Computed values

- a-InGaZnO4 at a low density of 5.53 g/cm³, O atom (bonded to 1 Ga and 2 Zn; 3.04 Å from the defect) at an O vacancy holding one H (charge -1; as H on metal; the missing O was bonded to 1 In, 1 Ga and 2 Zn; nearest metals Ga at 1.9 Å, Zn at 2.0 Å, In at 2.2 Å, Zn at 2.7 Å and Ga at 3.5 Å): r²SCAN (remark: such values missed their lab check; a learned potential made the glass; it may ionize in a larger cell; metals trap two of the electrons, and in HSE06 such forms are almost never as stable as charge +1) quadrupole coupling C_Q of ¹⁷O 4.34 MHz, field-gradient asymmetry η 0.51